At the rVV10 level, Hf3S3SeTe2 (P31m, trigonal) shows a volume of 26 Å³ per atom.
At the HSE06 level, Mg5Ag3 (Cmmm, orthorhombic) shows a volume of 19 Å³ per atom.
At the r2SCAN level, NiCu (Pmma, orthorhombic) shows a volume of 11 Å³ per atom.
According to SevenNet-l3i5 (machine-learned potential), Ru2CdAl3 (Cmmm) has a volume of 15 Å³ per atom.